{"compound": "CoC4N2H4Cl2", "system": "carbon-site silicon in a sheet, 1 out of 8", "method": "r2SCAN", "remark": "doubtful: the run may have ended in a false, metastable or unconverged electronic or spin state", "net μ_spin per cell [Bohr magnetons]": 4, "largest on-site spin moment [Bohr magnetons]": 2.606}
{"compound": "CsMnBiCl6", "space_group": "P312", "system": "neutral Cl interstitial, 27-atom cell", "method": "rSCAN", "net μ_spin per cell [Bohr magnetons]": 14, "largest on-site spin moment [Bohr magnetons]": 4.521}
{"compound": "monoclinic ZnLiCl3", "space_group": "C2/m, No. 12", "system": "neutral native chlorine interstitial, 30-atom supercell", "method": "rVV10", "net μ_spin per cell [Bohr magnetons]": 1, "largest on-site spin moment [Bohr magnetons]": 0.462}
{"compound": "rhombohedral IGZO (InGaZnO4)", "space_group": "R3m, No. 160", "system": "indium-site iron, 1 out of 4", "method": "AM05", "net μ_spin per cell [Bohr magnetons]": 5, "largest on-site spin moment [Bohr magnetons]": 4.018}
{"compound": "triclinic AgH2SO5", "space_group": "P-1, No. 2", "system": "neutral vacancy on the silver sublattice (site 1 of 2), 36-atom supercell", "method": "r2SCAN+D3(BJ)-ATM", "net μ_spin per cell [Bohr magnetons]": 1, "largest on-site spin moment [Bohr magnetons]": 0.471}
{"compound": "Ruddlesden-Popper barium orthostannate", "space_group": "I4/mmm, No. 139", "system": "tin-site calcium, 1 out of 5", "method": "PBEsol", "net μ_spin per cell [Bohr magnetons]": 1.987, "largest on-site spin moment [Bohr magnetons]": 0.357}
{"compound": "NaLa2NbO6", "space_group": "R3", "system": "neutral La vacancy (site 2 of 2), 30-atom cell", "method": "r2SCAN", "net μ_spin per cell [Bohr magnetons]": 3, "largest on-site spin moment [Bohr magnetons]": 0.689}
{"compound": "BaMnS2O8", "space_group": "R-3", "system": "neutral Mn interstitial, 36-atom cell", "method": "PBEsol", "remark": "doubtful: two programs disagree under PBEsol", "net μ_spin per cell [Bohr magnetons]": 20}
{"compound": "tetragonal TiAg2MgSe4", "space_group": "I-4, No. 82", "system": "neutral titanium-on-magnesium antisite defect, 32-atom supercell", "method": "r2SCAN+rVV10", "net μ_spin per cell [Bohr magnetons]": 2, "largest on-site spin moment [Bohr magnetons]": 1.311}
{"compound": "Na4CoO4", "space_group": "P-1", "system": "neutral Na vacancy (site 1 of 4), 36-atom cell", "method": "r2SCAN", "remark": "not the ground state", "net μ_spin per cell [Bohr magnetons]": 19, "largest on-site spin moment [Bohr magnetons]": 3.063}
{"compound": "thortveitite-type Ca2As2O7", "space_group": "C2/m", "system": "H substituting for O (site 1 of 3), 1 in 21", "method": "r2SCAN+D3(BJ)", "net μ_spin per cell [Bohr magnetons]": 1, "largest on-site spin moment [Bohr magnetons]": 0.084}
{"compound": "rock salt zinc oxide", "space_group": "Fm-3m, No. 225", "system": "neutral vacancy on the zinc sublattice, 32-atom supercell", "method": "WC", "net μ_spin per cell [Bohr magnetons]": 1.985, "largest on-site spin moment [Bohr magnetons]": 0.135}
{"compound": "monoclinic H2MnSeO5", "space_group": "C2/c, No. 15", "system": "manganese-site iron, 1 out of 4", "method": "r2SCAN+rVV10", "remark": "not the ground state", "net μ_spin per cell [Bohr magnetons]": 19, "largest on-site spin moment [Bohr magnetons]": 4.362}
{"compound": "wolframite-type scandium tantalate", "system": "tantalum-site molybdenum, 1 out of 4", "method": "MS1", "net μ_spin per cell [Bohr magnetons]": 1, "largest on-site spin moment [Bohr magnetons]": 0.824}
{"compound": "orthorhombic Al5Ga2N7", "space_group": "Imm2, No. 44", "system": "nitrogen-site carbon (site 2 of 4), doped with 7.14% carbon", "method": "PBEsol", "remark": "doubtful: the cell isn't fully relaxed", "net μ_spin per cell [Bohr magnetons]": 0.875, "largest on-site spin moment [Bohr magnetons]": 0.332}
{"compound": "trigonal Al3Ga5Se4S4", "space_group": "P3m1, No. 156", "system": "sulfur-site antimony (site 1 of 4), 1 out of 12", "method": "HSE06+D3(BJ)", "remark": "doubtful", "net μ_spin per cell [Bohr magnetons]": 1}
{"compound": "tetragonal Al4AgNi2Co", "space_group": "P4/mmm, No. 123", "system": "neutral vacancy on the silver sublattice, 32-atom supercell", "method": "PBEsol", "remark": "doubtful", "net μ_spin per cell [Bohr magnetons]": 1.704}
{"compound": "zinc telluride (ZnTe)", "system": "zinc-site palladium, 1 out of 16", "method": "PBEsol", "remark": "doubtful: the moment doesn't fit the electron count, so bands are partly filled on this k-mesh", "net μ_spin per cell [Bohr magnetons]": 0.889, "largest on-site spin moment [Bohr magnetons]": 0.269}
{"compound": "monoclinic Al3In2P3As2", "space_group": "Cm, No. 8", "system": "phosphorus-site tin (next to 4 Al), doped with 11.1% tin", "method": "HSE06", "remark": "doubtful: the k-mesh, or the interpolation on it, may be too coarse", "net μ_spin per cell [Bohr magnetons]": 0.250, "largest on-site spin moment [Bohr magnetons]": 0.064}
{"compound": "AgAlTe2", "space_group": "I-42d", "system": "Hf substituting for Al, 1 in 10", "method": "r2SCAN", "net μ_spin per cell [Bohr magnetons]": 1, "largest on-site spin moment [Bohr magnetons]": 0.553}
{"compound": "rhombohedral rubidium calcium chloride (RbCaCl3)", "space_group": "R3c, No. 161", "system": "neutral rubidium-on-calcium antisite defect, 40-atom supercell", "method": "PBEsol", "net μ_spin per cell [Bohr magnetons]": 0.928, "largest on-site spin moment [Bohr magnetons]": 0.088}
{"compound": "hexagonal Sn5AlMn6Zr", "space_group": "P-6m2, No. 187", "system": "neutral zirconium-on-tin antisite defect (site 1 of 4), 39-atom supercell", "method": "LDA", "remark": "doubtful", "net μ_spin per cell [Bohr magnetons]": 34.02}
{"compound": "tetragonal Cs2BrClF2", "space_group": "I4mm, No. 107", "system": "neutral vacancy on the chlorine sublattice, 30-atom supercell", "method": "mTASK", "net μ_spin per cell [Bohr magnetons]": 1.012, "largest on-site spin moment [Bohr magnetons]": 0.536}
{"compound": "Mn2CoAl", "space_group": "F-43m", "system": "Si substituting for Co, 1 in 8", "method": "r2SCAN", "remark": "doubtful: the moment doesn't fit the electron count, so bands are partly filled on this k-mesh", "net μ_spin per cell [Bohr magnetons]": 68.46, "largest on-site spin moment [Bohr magnetons]": 3.857}